Relaxed structures from a DFT study of the Zn vacancy at the threading edge (a-type) dislocation in ZnO (P63mc)

They can include metastable forms and reference structures, such as a clean host or a free molecule. Learned potentials proposed many of the starting structures, and made any amorphous part.

The defect in the dipole's cell (O340Zn339, charge -2), relaxed in r2SCAN:
679
Lattice="27.3351 0 0 1.646 28.0585 -0.0001 0 0 10.4225" pbc="T T T"
Zn 2.517 0.487 0.001
Zn 12.782 0.501 0.001
Zn 5.96 0.65 0.006
Zn 9.362 0.656 0.006
Zn 17.926 2.95 0
Zn 21.295 2.895 0.001
Zn 24.673 2.929 0
Zn 0.755 3.052 -0.001
Zn 14.531 3.091 -0.001
Zn 4.212 3.259 0.001
Zn 11.096 3.311 -0.001
Zn 7.664 3.439 0.005
Zn 3.382 8.819 -0.001
Zn 12.025 8.905 0
Zn 6.26 9.175 0.023
Zn 9.176 9.245 0.016
Zn 10.781 12.008 0.005
Zn 7.685 12.113 0.017
Zn 12.341 14.8 0
Zn 6.117 14.91 0.006
Zn 9.252 14.93 0.012
Zn 10.831 17.73 0.008
Zn 7.674 17.765 0.009
Zn 6.046 20.543 0.002
Zn 12.486 20.499 0
Zn 9.272 20.555 0.007
Zn 7.616 23.285 0.002
Zn 10.968 23.269 0.002
Zn 12.694 25.941 0.001
Zn 5.904 25.954 0.001
Zn 9.303 26.002 0.005
Zn 22.878 20.168 0.234
O 22.894 11.263 1.948
O 21.355 14.112 1.912
O 24.405 14.154 1.912
O 18.335 14.332 1.931
O 27.405 14.437 1.932
O 3.053 14.732 1.948
O 22.872 16.952 1.873
O 19.919 17.13 1.89
O 25.819 17.23 1.889
O 16.939 17.418 1.916
O 1.473 17.528 1.915
O 21.59 20.116 1.85
O 24.138 20.144 1.864
O 18.674 20.259 1.905
O 27.103 20.328 1.906
O 15.613 20.392 1.949
O 19.599 0.196 1.987
O 22.981 0.193 1.987
O 16.206 0.3 1.99
O 26.402 0.294 1.988
O 2.522 0.472 1.994
O 12.779 0.489 1.996
O 5.962 0.643 2.003
O 9.359 0.651 2.003
O 17.924 2.947 1.99
O 21.295 2.894 1.989
O 24.676 2.923 1.989
O 0.759 3.039 1.992
O 14.531 3.08 1.994
O 4.212 3.243 2.001
O 11.099 3.292 2.003
O 7.663 3.458 2.018
O 19.64 5.648 1.985
O 22.972 5.627 1.984
O 16.305 5.745 1.987
O 26.321 5.688 1.986
O 2.375 5.84 1.99
O 12.932 5.914 1.991
O 5.828 6.134 2.006
O 9.48 6.213 2.009
O 21.326 8.432 1.97
O 18.15 8.519 1.972
O 24.517 8.454 1.969
O 27.67 8.59 1.971
O 15.029 8.689 1.975
O 3.391 8.822 1.971
O 12.003 8.905 1.97
O 6.237 9.22 1.965
O 9.174 9.28 1.958
O 19.793 11.32 1.951
O 25.981 11.38 1.95
O 16.74 11.514 1.96
O 1.665 11.632 1.957
O 13.732 11.739 1.965
O 4.611 11.954 1.959
O 10.785 12.02 1.964
O 7.686 12.123 1.971
O 15.336 14.58 1.95
O 12.339 14.804 1.965
O 6.121 14.91 1.968
O 9.254 14.931 1.974
O 13.916 17.608 1.958
O 4.545 17.699 1.96
O 10.825 17.73 1.972
O 7.682 17.762 1.974
O 2.875 20.459 1.953
O 6.058 20.536 1.97
O 9.271 20.549 1.976
O 12.468 20.497 1.968
O 21.176 22.806 1.968
O 24.702 22.841 1.955
O 17.709 22.993 1.96
O 28.185 23.049 1.957
O 4.259 23.203 1.975
O 14.313 23.165 1.975
O 7.621 23.273 1.984
O 10.963 23.259 1.984
O 22.929 25.52 1.977
O 19.534 25.584 1.981
O 26.351 25.607 1.977
O 2.476 25.786 1.981
O 16.101 25.767 1.983
O 5.91 25.941 1.99
O 12.688 25.931 1.991
O 9.303 25.991 1.994
Zn 20.119 19.015 2.379
Zn 25.652 19.113 2.414
Zn 21.34 15.963 2.527
Zn 24.439 16.01 2.52
Zn 18.345 16.203 2.545
Zn 27.404 16.312 2.545
Zn 22.872 18.775 2.504
Zn 17.125 19.277 2.543
Zn 1.336 19.386 2.548
Zn 22.925 21.686 2.539
Zn 19.434 21.986 2.515
Zn 26.455 22.088 2.516
Zn 19.599 2.065 2.607
Zn 22.99 2.062 2.608
Zn 16.2 2.175 2.609
Zn 26.407 2.167 2.609
Zn 2.525 2.352 2.612
Zn 12.772 2.372 2.613
Zn 5.98 2.535 2.617
Zn 9.348 2.543 2.617
Zn 17.952 4.816 2.611
Zn 21.301 4.762 2.611
Zn 24.657 4.793 2.611
Zn 0.708 4.911 2.612
Zn 14.585 4.953 2.611
Zn 4.151 5.114 2.617
Zn 11.156 5.167 2.619
Zn 7.663 5.363 2.622
Zn 19.715 7.514 2.611
Zn 22.927 7.494 2.61
Zn 26.132 7.549 2.612
Zn 16.54 7.602 2.613
Zn 1.94 7.67 2.613
Zn 13.438 7.734 2.613
Zn 4.971 7.861 2.618
Zn 10.437 7.919 2.616
Zn 21.328 10.296 2.6
Zn 24.473 10.317 2.599
Zn 18.208 10.382 2.603
Zn 27.572 10.451 2.602
Zn 15.159 10.55 2.606
Zn 3.253 10.68 2.602
Zn 12.155 10.759 2.604
Zn 6.192 11.058 2.626
Zn 9.211 11.109 2.626
Zn 22.895 13.122 2.575
Zn 19.781 13.18 2.577
Zn 25.993 13.242 2.576
Zn 16.758 13.381 2.586
Zn 1.658 13.499 2.584
Zn 13.762 13.603 2.596
Zn 4.636 13.806 2.606
Zn 10.761 13.864 2.616
Zn 7.691 13.964 2.624
Zn 15.376 16.449 2.577
Zn 3.047 16.595 2.581
Zn 12.34 16.659 2.606
Zn 6.123 16.764 2.611
Zn 9.244 16.783 2.617
Zn 14.025 19.467 2.591
Zn 4.472 19.557 2.596
Zn 7.663 19.622 2.608
Zn 10.861 19.589 2.606
Zn 15.992 22.224 2.564
Zn 2.568 22.3 2.569
Zn 5.946 22.397 2.595
Zn 9.289 22.413 2.603
Zn 12.626 22.355 2.593
Zn 21.227 24.653 2.573
Zn 24.651 24.683 2.563
Zn 17.784 24.848 2.581
Zn 28.112 24.903 2.582
Zn 14.364 25.031 2.597
Zn 4.22 25.07 2.597
Zn 7.615 25.142 2.607
Zn 10.985 25.128 2.607
Zn 22.936 27.385 2.596
Zn 19.529 27.453 2.599
Zn 26.355 27.474 2.598
Zn 16.1 27.641 2.603
Zn 2.475 27.658 2.603
Zn 5.922 27.819 2.61
Zn 12.683 27.81 2.61
Zn 9.308 27.868 2.615
Zn 7.724 8.39 2.805
O 22.869 18.731 4.446
O 19.978 18.94 4.379
O 25.696 19.1 4.416
O 22.899 13.109 4.534
O 19.77 13.159 4.538
O 26.009 13.223 4.538
O 21.328 15.936 4.481
O 24.457 15.985 4.475
O 18.309 16.161 4.51
O 27.421 16.293 4.513
O 17.075 19.254 4.521
O 1.359 19.367 4.524
O 19.392 22.007 4.55
O 26.509 22.121 4.54
O 19.597 2.085 4.596
O 22.991 2.085 4.596
O 16.199 2.193 4.599
O 26.409 2.195 4.597
O 2.527 2.377 4.602
O 12.769 2.391 4.604
O 5.976 2.541 4.612
O 9.35 2.546 4.612
O 17.953 4.829 4.593
O 21.301 4.776 4.591
O 24.657 4.81 4.592
O 0.708 4.93 4.595
O 14.585 4.965 4.596
O 4.154 5.133 4.605
O 11.148 5.182 4.608
O 7.655 5.324 4.625
O 19.716 7.515 4.579
O 22.927 7.497 4.578
O 16.543 7.599 4.579
O 26.131 7.552 4.577
O 1.941 7.672 4.576
O 13.445 7.729 4.577
O 4.969 7.861 4.575
O 10.458 7.914 4.571
O 7.743 8.063 4.638
O 21.328 10.287 4.563
O 24.477 10.309 4.562
O 18.201 10.368 4.567
O 27.582 10.44 4.566
O 15.15 10.534 4.573
O 3.266 10.673 4.569
O 12.146 10.754 4.573
O 6.221 10.996 4.576
O 9.193 11.057 4.574
O 16.737 13.355 4.553
O 1.676 13.483 4.553
O 13.742 13.585 4.567
O 4.661 13.774 4.567
O 10.743 13.839 4.576
O 7.695 13.935 4.579
O 15.347 16.424 4.55
O 3.072 16.57 4.551
O 12.321 16.642 4.574
O 6.134 16.747 4.575
O 9.239 16.77 4.581
O 4.479 19.549 4.571
O 14.006 19.456 4.568
O 7.663 19.619 4.582
O 10.853 19.584 4.581
O 23.006 21.789 4.579
O 15.969 22.235 4.568
O 2.591 22.313 4.568
O 5.955 22.408 4.584
O 9.288 22.423 4.59
O 12.616 22.364 4.584
O 21.228 24.649 4.586
O 24.662 24.725 4.574
O 17.778 24.873 4.58
O 28.123 24.939 4.579
O 4.227 25.095 4.589
O 10.982 25.147 4.595
O 14.359 25.053 4.589
O 7.617 25.162 4.596
O 22.934 27.407 4.593
O 19.528 27.469 4.595
O 26.36 27.507 4.592
O 2.48 27.691 4.594
O 16.096 27.664 4.596
O 5.923 27.841 4.601
O 12.681 27.828 4.602
O 9.308 27.885 4.605
Zn 22.882 16.925 5.122
Zn 19.907 17.133 5.108
Zn 25.806 17.278 5.106
Zn 24.143 20.064 5.111
Zn 18.691 20.209 5.133
Zn 27.059 20.291 5.14
Zn 19.602 0.193 5.21
Zn 22.978 0.192 5.208
Zn 16.215 0.3 5.209
Zn 26.396 0.304 5.208
Zn 2.517 0.488 5.213
Zn 12.784 0.499 5.213
Zn 5.96 0.649 5.218
Zn 9.363 0.655 5.217
Zn 21.294 2.9 5.213
Zn 24.673 2.933 5.212
Zn 17.926 2.953 5.213
Zn 0.755 3.055 5.211
Zn 14.533 3.089 5.211
Zn 4.212 3.26 5.212
Zn 11.097 3.31 5.211
Zn 7.664 3.438 5.216
Zn 22.971 5.634 5.209
Zn 16.301 5.747 5.203
Zn 19.64 5.653 5.209
Zn 26.323 5.696 5.204
Zn 2.386 5.848 5.194
Zn 12.914 5.917 5.189
Zn 5.862 6.16 5.177
Zn 9.423 6.264 5.168
Zn 21.327 8.437 5.208
Zn 18.155 8.518 5.209
Zn 24.515 8.46 5.208
Zn 27.665 8.59 5.209
Zn 15.039 8.681 5.21
Zn 3.38 8.823 5.211
Zn 12.024 8.903 5.212
Zn 6.26 9.174 5.234
Zn 9.175 9.242 5.228
Zn 19.793 11.325 5.198
Zn 22.896 11.277 5.196
Zn 25.983 11.39 5.198
Zn 16.741 11.511 5.202
Zn 1.661 11.639 5.199
Zn 13.737 11.735 5.207
Zn 4.62 11.939 5.211
Zn 10.78 12.005 5.216
Zn 7.685 12.111 5.229
Zn 21.351 14.128 5.173
Zn 24.415 14.178 5.171
Zn 18.333 14.333 5.177
Zn 27.402 14.46 5.172
Zn 15.337 14.576 5.192
Zn 3.054 14.728 5.196
Zn 12.337 14.797 5.212
Zn 6.118 14.907 5.219
Zn 9.251 14.928 5.224
Zn 16.948 17.411 5.176
Zn 1.458 17.525 5.182
Zn 13.923 17.602 5.204
Zn 4.531 17.696 5.208
Zn 10.826 17.73 5.221
Zn 7.675 17.764 5.222
Zn 21.471 19.778 5.229
Zn 15.633 20.384 5.195
Zn 2.838 20.452 5.196
Zn 6.042 20.541 5.215
Zn 12.477 20.5 5.214
Zn 9.268 20.556 5.219
Zn 21.222 22.728 5.181
Zn 24.704 22.828 5.185
Zn 17.741 22.981 5.181
Zn 28.161 23.048 5.184
Zn 4.241 23.211 5.202
Zn 14.333 23.169 5.2
Zn 7.615 23.283 5.213
Zn 10.97 23.269 5.213
Zn 22.931 25.496 5.198
Zn 19.557 25.558 5.197
Zn 26.339 25.603 5.197
Zn 2.464 25.797 5.204
Zn 16.117 25.767 5.203
Zn 12.697 25.939 5.212
Zn 5.902 25.952 5.212
Zn 9.304 26 5.216
O 24.171 20.133 7.035
O 21.353 14.137 7.124
O 24.402 14.183 7.123
O 18.339 14.345 7.14
O 27.399 14.455 7.137
O 22.867 16.971 7.051
O 19.926 17.16 7.059
O 25.802 17.255 7.058
O 16.946 17.422 7.142
O 1.462 17.534 7.144
O 21.518 20.078 7.075
O 18.684 20.233 7.086
O 27.085 20.313 7.089
O 19.601 0.191 7.199
O 22.98 0.189 7.198
O 16.209 0.296 7.201
O 26.401 0.292 7.2
O 2.521 0.471 7.205
O 12.78 0.487 7.207
O 5.962 0.643 7.214
O 9.36 0.65 7.215
O 17.925 2.946 7.202
O 21.295 2.893 7.2
O 24.675 2.923 7.201
O 0.758 3.04 7.204
O 14.532 3.079 7.205
O 4.211 3.243 7.213
O 11.1 3.291 7.214
O 7.663 3.458 7.229
O 22.972 5.629 7.195
O 16.306 5.746 7.198
O 19.641 5.65 7.196
O 26.321 5.69 7.197
O 2.374 5.842 7.201
O 12.933 5.914 7.202
O 5.827 6.135 7.217
O 9.481 6.212 7.22
O 21.326 8.438 7.181
O 18.151 8.523 7.184
O 24.516 8.46 7.18
O 27.669 8.595 7.182
O 15.03 8.691 7.186
O 3.39 8.825 7.182
O 12.003 8.905 7.181
O 6.237 9.221 7.177
O 9.174 9.28 7.169
O 19.794 11.33 7.162
O 22.893 11.276 7.157
O 25.978 11.392 7.161
O 16.741 11.52 7.171
O 1.662 11.639 7.168
O 13.733 11.741 7.177
O 4.61 11.957 7.172
O 10.786 12.02 7.175
O 7.685 12.123 7.183
O 15.338 14.582 7.162
O 3.051 14.736 7.161
O 12.341 14.804 7.176
O 6.119 14.91 7.18
O 9.254 14.931 7.185
O 13.921 17.606 7.169
O 4.538 17.696 7.171
O 10.826 17.729 7.185
O 7.679 17.761 7.186
O 2.855 20.449 7.158
O 15.624 20.385 7.158
O 6.05 20.533 7.182
O 9.269 20.547 7.188
O 12.473 20.494 7.181
O 21.184 22.786 7.163
O 24.713 22.838 7.163
O 17.71 22.986 7.165
O 28.186 23.046 7.167
O 4.257 23.199 7.184
O 14.315 23.162 7.183
O 7.62 23.271 7.194
O 10.964 23.258 7.194
O 22.931 25.509 7.19
O 19.539 25.572 7.189
O 26.349 25.602 7.188
O 2.475 25.784 7.192
O 16.104 25.762 7.193
O 5.909 25.939 7.201
O 12.69 25.929 7.201
O 9.303 25.989 7.205
Zn 22.884 18.805 7.732
Zn 22.938 21.674 7.698
Zn 19.425 21.97 7.726
Zn 26.467 22.074 7.741
Zn 19.599 2.061 7.82
Zn 22.99 2.059 7.819
Zn 16.202 2.172 7.82
Zn 26.406 2.166 7.82
Zn 2.525 2.351 7.823
Zn 12.773 2.37 7.823
Zn 5.98 2.534 7.828
Zn 9.349 2.542 7.828
Zn 17.953 4.816 7.822
Zn 21.301 4.762 7.822
Zn 24.657 4.793 7.822
Zn 0.707 4.912 7.822
Zn 14.586 4.952 7.822
Zn 4.15 5.115 7.828
Zn 11.156 5.166 7.83
Zn 7.662 5.363 7.833
Zn 19.716 7.517 7.821
Zn 22.927 7.498 7.82
Zn 16.541 7.604 7.823
Zn 26.13 7.552 7.821
Zn 1.938 7.673 7.823
Zn 13.439 7.734 7.824
Zn 4.969 7.862 7.828
Zn 10.437 7.919 7.828
Zn 21.33 10.303 7.808
Zn 24.47 10.326 7.808
Zn 18.211 10.387 7.813
Zn 27.568 10.459 7.811
Zn 15.162 10.553 7.817
Zn 3.249 10.684 7.812
Zn 12.155 10.759 7.816
Zn 6.191 11.059 7.839
Zn 9.21 11.109 7.837
Zn 22.894 13.141 7.78
Zn 19.787 13.193 7.788
Zn 25.986 13.259 7.783
Zn 16.765 13.388 7.798
Zn 1.647 13.51 7.795
Zn 13.765 13.604 7.81
Zn 4.633 13.808 7.82
Zn 10.761 13.864 7.828
Zn 7.69 13.965 7.836
Zn 21.343 15.999 7.751
Zn 24.427 16.049 7.753
Zn 18.374 16.219 7.77
Zn 27.366 16.335 7.772
Zn 15.382 16.449 7.799
Zn 3.037 16.597 7.805
Zn 12.343 16.659 7.819
Zn 6.118 16.765 7.824
Zn 9.243 16.784 7.829
Zn 20.074 19.001 7.819
Zn 25.649 19.119 7.788
Zn 17.137 19.284 7.797
Zn 1.306 19.395 7.802
Zn 14.033 19.465 7.806
Zn 4.457 19.557 7.807
Zn 7.658 19.622 7.819
Zn 10.862 19.589 7.818
Zn 15.991 22.22 7.777
Zn 2.569 22.293 7.783
Zn 5.945 22.395 7.807
Zn 9.289 22.412 7.814
Zn 12.627 22.353 7.804
Zn 21.229 24.633 7.797
Zn 24.652 24.676 7.804
Zn 17.788 24.84 7.797
Zn 28.111 24.899 7.798
Zn 14.366 25.028 7.807
Zn 4.219 25.066 7.808
Zn 7.614 25.14 7.818
Zn 10.985 25.127 7.818
Zn 19.531 27.443 7.81
Zn 22.935 27.376 7.811
Zn 26.354 27.47 7.811
Zn 16.102 27.637 7.814
Zn 2.474 27.656 7.815
Zn 5.921 27.818 7.82
Zn 12.683 27.809 7.821
Zn 9.308 27.867 7.826
Zn 7.723 8.391 8.017
O 22.93 18.658 9.588
O 19.767 13.141 9.747
O 22.898 13.076 9.738
O 26.013 13.2 9.745
O 21.343 15.895 9.697
O 24.439 15.939 9.7
O 18.326 16.141 9.727
O 27.43 16.246 9.73
O 19.984 18.868 9.686
O 25.837 18.961 9.652
O 22.928 21.94 9.736
O 19.364 22.043 9.746
O 19.598 2.082 9.808
O 22.991 2.081 9.807
O 16.196 2.196 9.809
O 26.409 2.192 9.808
O 2.528 2.376 9.813
O 12.767 2.393 9.815
O 5.977 2.542 9.823
O 9.349 2.547 9.823
O 17.952 4.827 9.804
O 21.301 4.772 9.802
O 24.657 4.806 9.803
O 0.709 4.927 9.805
O 14.584 4.966 9.807
O 4.155 5.131 9.816
O 11.147 5.184 9.819
O 7.655 5.325 9.835
O 19.714 7.509 9.789
O 22.927 7.49 9.788
O 26.133 7.545 9.787
O 16.541 7.597 9.789
O 1.944 7.668 9.786
O 13.444 7.729 9.788
O 4.971 7.86 9.786
O 10.459 7.915 9.783
O 21.324 10.274 9.772
O 24.479 10.294 9.771
O 18.198 10.362 9.777
O 27.586 10.43 9.775
O 15.148 10.533 9.783
O 3.272 10.668 9.779
O 12.147 10.757 9.784
O 6.222 10.998 9.788
O 9.194 11.059 9.785
O 16.736 13.35 9.764
O 1.687 13.467 9.762
O 13.748 13.591 9.78
O 4.659 13.778 9.781
O 10.746 13.842 9.787
O 7.695 13.938 9.79
O 15.368 16.434 9.768
O 3.062 16.578 9.77
O 12.332 16.646 9.786
O 6.13 16.751 9.788
O 9.242 16.771 9.793
O 17.114 19.287 9.76
O 1.368 19.398 9.763
O 14.018 19.462 9.781
O 4.486 19.555 9.78
O 7.667 19.62 9.793
O 10.858 19.585 9.793
O 26.509 22.127 9.753
O 15.956 22.246 9.777
O 2.598 22.325 9.779
O 5.957 22.411 9.795
O 9.288 22.423 9.8
O 12.612 22.365 9.795
O 21.207 24.676 9.798
O 24.663 24.706 9.8
O 17.768 24.881 9.793
O 28.124 24.937 9.791
O 4.229 25.099 9.799
O 10.981 25.147 9.806
O 14.353 25.056 9.799
O 7.618 25.163 9.806
O 22.935 27.401 9.806
O 19.522 27.478 9.805
O 26.36 27.5 9.804
O 2.481 27.69 9.806
O 16.092 27.668 9.807
O 5.924 27.843 9.812
O 12.679 27.83 9.812
O 9.308 27.886 9.816
O 7.745 8.065 9.85
Zn 22.869 16.96 10.337
Zn 19.956 17.118 10.343
Zn 25.776 17.225 10.335
Zn 19.603 0.187 10.419
Zn 22.978 0.186 10.418
Zn 16.21 0.303 10.419
Zn 26.394 0.298 10.419
Zn 19.639 5.648 10.42
Zn 22.971 5.628 10.42
Zn 16.3 5.745 10.414
Zn 26.323 5.69 10.415
Zn 2.387 5.845 10.405
Zn 12.913 5.918 10.4
Zn 5.862 6.16 10.388
Zn 9.423 6.266 10.379
Zn 21.326 8.427 10.419
Zn 24.515 8.448 10.418
Zn 18.154 8.513 10.42
Zn 27.667 8.582 10.419
Zn 15.039 8.68 10.421
Zn 19.792 11.312 10.409
Zn 22.895 11.253 10.408
Zn 25.984 11.372 10.408
Zn 16.74 11.508 10.412
Zn 1.665 11.627 10.41
Zn 13.74 11.739 10.417
Zn 4.618 11.941 10.42
Zn 21.358 14.099 10.379
Zn 24.409 14.142 10.377
Zn 18.338 14.323 10.386
Zn 27.405 14.429 10.384
Zn 15.348 14.584 10.401
Zn 3.046 14.735 10.402
Zn 16.995 17.433 10.362
Zn 1.418 17.543 10.362
Zn 13.94 17.607 10.414
Zn 4.522 17.702 10.417
Zn 18.859 20.203 10.371
Zn 26.955 20.278 10.369
Zn 15.66 20.389 10.405
Zn 2.843 20.465 10.409
Zn 21.178 22.725 10.383
Zn 24.671 22.751 10.382
Zn 17.728 22.979 10.392
Zn 28.156 23.038 10.393
Zn 4.245 23.216 10.415
Zn 14.326 23.172 10.413
Zn 22.929 25.477 10.402
Zn 19.543 25.566 10.408
Zn 26.334 25.587 10.406
Zn 2.463 25.794 10.414
Zn 16.111 25.771 10.414
